Calculated properties

[HSE] orthorhombic CaZrO3 (Pnma), interstitial O: transition level above valence band (+3/+2) = 0.21 eV, transition level below conduction band (+3/+2) = 5.45 eV, transition level above valence band (+2/0) = 0.88 eV, transition level below conduction band (+2/0) = 4.78 eV, transition level above valence band (0/-2) = 2.85 eV, transition level below conduction band (0/-2) = 2.81 eV
[r²SCAN] Ca2Mg2As3 (C2/m), (10-1) surface, ending in Mg over CaAs2, from the bulk band edges: ionization potential = 3.60 eV
[r²SCAN] cubic PtSbSe (111) surface (#198), terminated by Sb over 4 Pt and, on the other side, terminated by 3 Se over 3 Sb: mean surface energy = 0.80 J/m², mean tensile surface stress averaged over directions = 1.4 N/m
[r²SCAN] Ca3LaIr (C2/m), (110) surface, ending in 2 Ca over Ir: work function = 2.53 eV
[HSE] orthorhombic GaPrO3 (100) surface, terminated by 2 O over Pr, from the bulk band edges (remark: 4f levels left out): ionization potential = 7.59 eV
[r2SCAN with HSE06 band edges] orthorhombic BaTe2O6 (#63), point defect S_O, 4c position, (x, y, z) = (0, 0.73, 0.25) (remark: further charges may be stable): unpaired electrons (charge +2) = 0.00, unpaired electrons (charge +1) = 1, unpaired electrons (charge 0) = 0.00
[r²SCAN] InP, V_P-V_In (remark: v_In–v_P(+2) can rearrange into a lower defect; at or just beyond a band edge in HSE06): transition level above valence band (+2/+1) = -0.15 eV
[r²SCAN] cubic TiPbO3 (210) surface (#221), terminated by half a plane of PbO over TiO2, from the bulk band edges: ionization potential = 5.50 eV [measured: TiPbO3 (P4mm): ionisation energy = 6.9 eV (valence band maximum relative to vacuum)]
[r²SCAN] tetragonal AuRu3Y4 (#123), point defect V_Au×, Au-rich chemical potentials: formation energy = 1.82 eV
[r2SCAN+rVV10] orthorhombic ScAsS3 (101) surface (#62), terminated by As over S and S: empty surface states below conduction bottom = 0.39 eV, tensile surface stress averaged over directions = 0.1 N/m
[r2SCAN+rVV10] monoclinic PdTeSe4 (#12): states at Fermi level with spin-orbit coupling = 0.10 per eV per atom
[r²SCAN] monoclinic GdLa15O24 (001) surface (#5), terminated by La4O6 over LaO3, from the bulk band edges: ionization potential = 4.41 eV
[r²SCAN] SrHf0.25Zr0.75O3 (#140), configurationally random alloy (remark: The cell didn't keep the structure that is given, since the atoms of one kind of site moved 0.36 Å together, so its values are those of a distorted form): volume = 13.9 Å³ per atom
[r2SCAN with HSE06 band edges] cubic Y2O3 (#206), point defect Sn_Y, Wyck. 8a, frac. coords. 0 0 0: zero phonon line (hole capture at charge -1) = 3.61 eV, relaxation energy (hole capture at charge -1) = 1.26 eV, mean phonon energy (hole capture at charge -1) = 48 meV, lower bound on the Huang Rhys factor (hole capture at charge -1) = 26.2, classical barrier to nonradiative capture (hole capture at charge -1) = 1.09 eV, emission peak if radiative (hole capture at charge -1) = 2.35 eV
[r²SCAN] trigonal BaBPO5 (10-10) surface (#152), terminated by half a plane of O over half a plane of O and BaP, from the bulk band edges: ionization potential = 7.17 eV
[r2SCAN with HSE06 band edges] monoclinic Ga3InN4 (#8), point defect Ga_i, chemical potential limit: equilibrium with host decomposition phases (remark: further charges may be stable): formation energy with Fermi level at valence band top (charge +3) = 1.35 eV, formation energy with Fermi level at valence band top (charge +2) = 3.37 eV, formation energy with Fermi level at valence band top (charge +1) = 5.43 eV, formation energy with Fermi level at valence band top (charge 0) = 7.59 eV
[r2SCAN with HSE06 band edges] BaAl4O7 (Pnma), interstitial O, in the growth that favours it most (remark: further charges may be stable): formation energy with Fermi level in mid gap = 1.73 eV
[r2SCAN with HSE06 band edges] Cu2ZnSiSe2S2 (C2), Co on Zn's site (remark: further charges may be stable): unpaired electrons (charge 0) = 3, unpaired electrons (charge -1) = 2
[HSE] rhombohedral InBiTe2 (#160), point defect Sn_Bi (remark: The perfect crystal gains by a distortion that a defect or a carrier set off in another calculation, so it is probably unstable at 0 K, and these numbers are for the undistorted form): transition level above valence band (0/-1) = 0.00 eV, transition level below conduction band (0/-1) = 0.15 eV
[r2SCAN on a learned potential's paths] wurtzite ZnSe (P63mc), Zn migration by the interstitial mechanism, charge: 2, path: the easiest: migration barrier = 0.12 eV
[DD-RSH-CAM] trigonal Mg2SrN2 (#164), point defect V_N (remark: further charges may be stable): transition level above valence band (+3/+2) = 0.53 eV, transition level below conduction band (+3/+2) = 2.79 eV, transition level above valence band (+2/+1) = 1.37 eV, transition level below conduction band (+2/+1) = 1.96 eV, transition level above valence band (+1/0) = 3.32 eV, transition level below conduction band (+1/0) = 0.01 eV
[r²SCAN] YGe0.75Co0.25 (Cmcm), random alloy: formation energy = -0.74 eV per atom
[r²SCAN] K2NiF4-type ZrBa2O4 (101) surface, terminated by half a plane of O over Ba: tensile surface stress averaged over directions = 0.4 N/m
[r2SCAN with HSE06 band edges] monoclinic In5RbS8 (#12), point defect V_Rb, Δμ at the growth limit of lowest defect ΔHf (remark: further charges may be stable): formation energy with Fermi level at valence band top (charge 0) = 1.05 eV, formation energy with Fermi level at valence band top (charge -1) = 1.53 eV
[r2SCAN+rVV10 with HSE06 band edges] rhombohedral Ga2MgSe2S2 (#166), point defect N_S (remark: further charges may be stable): transition level above valence band (0/-1) = 0.72 eV, transition level below conduction band (0/-1) = 1.66 eV
[HSE] K3AlAs2 (P-1), Tm on K's site, site 2i at 0.46 0.42 0.31 (remark: further charges may be stable; 4f levels left out): transition level above valence band (+2/+1) = 0.70 eV, transition level below conduction band (+2/+1) = 0.46 eV, transition level above valence band (+1/0) = 0.90 eV, transition level below conduction band (+1/0) = 0.26 eV
[r2SCAN+rVV10 with HSE06 band edges] monoclinic SnBa5Te6 (#12), point defect Te_Sn (remark: further charges may be stable): emission width at 300 K (electron capture at charge -1) = 0.41 eV
[r2SCAN with HSE06 band edges] triclinic CaSi2O5, point defect Cl_O, Wyckoff 2i, x = 0.07, y = 0.2, z = 0.39, growth conditions giving the defect its lowest formation energy: formation energy with Fermi level at valence band top (charge +1) = -1.43 eV, formation energy with Fermi level at valence band top (charge 0) = 4.15 eV, formation energy with Fermi level at valence band top (charge -1) = 8.54 eV
[r2SCAN with HSE06 band edges] Cu2HgSiSe2S2 (Fmm2), Cu vacancy: transition level above valence band (0/-1) = 0.04 eV, transition level below conduction band (0/-1) = 1.28 eV
[r²SCAN] cubic TiS2 (Fd-3m), (110) surface, ending in half a plane of TiS2 over TiS2: surface energy = 0.58 J/m²
[r²SCAN] orthorhombic Zn2MgO3 (100) surface (#44), terminated by Zn2MgO3 over Zn2MgO3: surface energy = 1.28 J/m²
[r2SCAN with HSE06 band edges] orthorhombic Rh2BaGe4S6 (#61), point defect Se_S, 8c site at fractional coordinates (0.13, 0.22, 0.88), growth optimized for forming this defect: formation energy with Fermi level at valence band top (charge 0) = 0.09 eV